Calculated properties

Calculations on a kink in the B step (close-packed, with a triangular microfacet) on the (111) surface of Ir (space group Fm3̄m, No. 225) (unreconstructed kinked (17 19 9) surface with 7.8 Å terraces and a kink every 12.2 Å, mean over Ir sites with CN = 11 (r_cut = 3.25 Å)) with PBEsol yield an atomic shift from the bulk-truncated position perpendicular to the vicinal plane (positive toward the vacuum) of 0.06 Å, an average relative bond-length change Δd/d_bulk of 0.0 % and a centre of the occupied d band (εd − EF) of -3.58 eV.

Calculations on originally adsorbate-free Si(111) in the (2×2) adatom/rest-atom reconstruction, with 2.6 I nm⁻² added by adsorption (A = 1.53 nm² per surface cell) with HSE06//r2SCAN+rVV10 (remark: a rebuilt layer, which a real surface needn't reach; r2SCAN+rVV10 missed its lab check on level shifts) yield an E_HOMO of the slab's top half (vs. vacuum level) of -5.13 eV and a CBM of the slab's upper half vs. vacuum of -4.23 eV.

Calculations on the ligand transfer Cl* + Si(CH3)3(NMe2) → NMe2* + SiCl(CH3)3, which hands NMe2 to a top Cu atom (originally bonded to 3 Cl) on (110)-oriented CuCl surface (A = 1.60 nm² per surface cell) with r2SCAN+rVV10 (remark: this method missed its lab check on barriers; the whole slab distorted, so it may not be the real surface) yield a forward activation barrier starting from the adsorbed reactant of 2.10 eV, an energy of the TS referenced to the separated reactants of 1.11 eV and an ETS − E_products(ads) of 0.83 eV.

With r2SCAN, we obtain for an O atom (bonded to 4 Zn; 3.25 Å from the defect) at an O vacancy (charge 0; the missing O was bonded to 4 Zn; nearest metals Zn at 1.6 Å, Zn at 1.7 Å, Zn at 1.7 Å, Zn at 2.0 Å and Zn at 3.1 Å) in amorphous Ga-Zn oxide (Ga:Zn = 1:5) (remark: not checked against measurements; a learned potential made the glass; with the core hole its sign may differ) a ΔEB(O 1s, initial state) with respect to the pristine-film O average of -0.01 eV and a change in the atom's initial-state O 1s binding energy on introducing the defect of 0.09 eV.

With r2SCAN+rVV10, we obtain for a neutral Ga atom on Si's site in hydrogen-terminated Si(110) surface (lateral cell size 1.25 nm²) a change in the cell's outward dipole (with Ga in the top atomic layer, from the slab with Ga in the sixth atomic layer) of -0.40 e Å, a change in the cell's outward dipole (with Ga in the second atomic layer, from the slab with Ga in the sixth atomic layer) of -0.29 e Å, a change in the cell's outward dipole (with Ga in the third atomic layer, from the slab with Ga in the sixth atomic layer) of -0.21 e Å, a change in the cell's outward dipole (with Ga in the fourth atomic layer, from the slab with Ga in the sixth atomic layer) of -0.14 e Å and a change in the cell's outward dipole (with Ga in the top atomic layer, without that site's H, from the slab with Ga in the sixth atomic layer) of -0.03 e Å.

Calculations on Rh in place of one Ti atom 4.5 Å below the Ti(0001) surface with rev-vdW-DF2 (remark: magnetic, but relaxed without spin) yield a height h of Rh above the top atoms of the bare surface of -4.55 Å, a Rh offset from the lattice site of 0.03 Å, a Rh–Ti nearest-neighbour distance of 2.72 Å, a Rh Bader charge of -2.10 e and a maximal displacement magnitude among host atoms of 0.29 Å.

With HSE06, we obtain for the oxygen-zirconium pair (O_N–Zr_Al) in wurtzite AlN (charge -1, spin 1/2, about Cs symmetry, nucleus: Al with 3 N at 1.93 to 1.96 Å, 2.7 Å from the atom with the most spin) (remark: the isotropic part lacks core polarization) an isotropic component of the aluminum-27 hyperfine interaction of -79.2 MHz and a ²⁷Al anisotropic hyperfine constant b (A∥ = a + 2b) of -5.31 MHz.

With PBEsol, we obtain for orthorhombic antipolar Hf₀.₅Zr₀.₅O₂ (space group No. 61, Pbca) containing cerium on 12.5% of its cation sites (in-plane lattice fixed to the polar phase's (111) plane at -2% biaxial strain, most stable orientation of this phase, one Hf₁₄Zr₁₄Ce₄O₆₄ special quasirandom structure) (remark: not checked against measurements) a film energy relative to the polar orthorhombic phase (Pca2_1) film of -8.3 meV per formula unit.

Calculations on atomic C adsorbed on Al/Co-terminated CoAl(110) precovered with 6.6 CO per nm² (0.91 nm² cell) with rev-vdW-DF2 (remark: the layer rearranges into a higher form than its reference, and a lower one may exist) yield a nearest-neighbour C_ads–Co_surf distance of 1.74 Å and a nearest-neighbour C_ads–Al_surf distance of 2.05 Å.

Calculations on gaseous Co(EtCp) (name: (ethylcyclopentadienyl)cobalt) with binary-encounter-Bethe (BEB) theory on G0W0 levels//ωB97X-D3(BJ) (remark: not checked against measurements) yield a peak total electron-impact ionisation cross-section of 23.3 Å² and an energy of the electron-impact ionisation cross-section maximum of 78 eV.

With HSE06 ΔSCF on r2SCAN+rVV10 geometries, we obtain for a surface O atom (bonded to Hf, and to Si of the adsorbate; accepting an H bond from O; level with the adsorbate-free surface's top heavy atom) beside the adsorbed product of the step O-H* + SiH2(NEt2)2 → O-SiH2(NEt2)* + HNEt2 on hydroxylated monoclinic HfO2(-111), with 2.3 terminal OH and 2.3 bridging OH per nm² (coverage 0.76 per nm²) (remark: its lab check passed, but had no case like this; the product may have lower forms) a binding energy Eb of the oxygen 1s level with respect to the vacuum level of the surface without adsorbates (calibrated to one measured line) of 535.57 eV and a binding energy offset of the oxygen 1s photoemission peak from the substrate's own peak of 0.37 eV.

With PBEsol on r2SCAN geometries, we obtain for dissolved Ti in W (space group Pm3̄n, No. 223) (remark: the same calculation in r2SCAN missed its lab check on differences between solutes) an equilibrium vacancy-mechanism diffusion activation energy Q, measured from its lowest-energy site of 6.63 eV.

Calculations on the NH₃-promoted aqueous-phase hydrolysis of the Ge-Si linkage in the GeH(SiH₃)(OH)-SiH₃ cluster representing SiGe (with 3 extra explicit water molecules and 1 M etchant, via an associative route) with ωB97M-V/C-PCM//B3LYP-D4 (remark: this method missed its lab check; the change with temperature is unreliable; ωB97M-V's barriers for Ge and SiGe are far above those from measured etch rates) yield a log10 of the Eyring rate constant per bond (s⁻¹) at 80 °C and 1 M etchant of -7.6.

Calculations on tantalum substituting for bismuth in rhombohedral Bi₂Se₃ (space group R3̄m, No. 166) with DD-RSH-CAM (remark: a further charge may be stable; this method missed its lab check) yield a most positive stable charge state of 2 e and a lowest stable defect charge state of 0.00 e.

Calculations on interstitial H near the interface of Si₃N₄ with GaN of either polarity (in GaN, 2.3 Å from the Ga-face GaN(0001)/Si₃N₄ interface (no. 1), bonded to 1 N for q = +1 and 2 Ga for q = -1) with HISS (remark: one site in one model; one charge is only metastable; the same calculation in HSE06 missed its lab check) yield an ε(+1/0) − E_VBM, GaN of 4.31 eV.

With PBEsol on r2SCAN+rVV10 geometries, we obtain for an unsupported (001) nanosheet comprising 6 cationic layers of m-Hf₀.₅Zr₀.₅O₂ (P21/c) (Hf/Zr alternating planes, 2×1 cell, bare surfaces, 1 Ca_Hf and 1 V_O per 53 Å² cell, dopants in the subsurface cation layer of the face whose vacuum level was lower before doping) (remark: the same calculation in r2SCAN+rVV10 missed its lab check) a Ca segregation energy from the middle of the slab, negative values favourable of -0.560 eV per Ca.